CCCHCCHCC on Ru(10-15); rev-vdW-DF2; shortest adsorbate-to-substrate C–Ru bond distance: 2.02 Å; longest C-C bond length in the adsorbate: 1.47 Å; maximum C-H bond length within the adsorbate: 1.10 Å